At the rVV10 level, the (0001) surface of NbRu3 in P63/mmc (8.7 Å film) shows a work function of 4.80 eV.

At the r2SCAN level, the (110) face of hafnium zirconium carbide Hf<sub>2</sub>ZrC<sub>3</sub> in I4/mmm (6.9 Å thin film) shows a work function of 3.78 eV.

According to PBEsol, a (110) film of Mg4ZnGa (about 12 Å thick) has a work function of 3.84 eV.

According to HSE06, a (001) film of FeCo6Ni2 (about 10 Å thick (on the ordered crystal's own axes), with Mn for the outermost Co) (remark: doubtful) has a work function of 4.01 eV.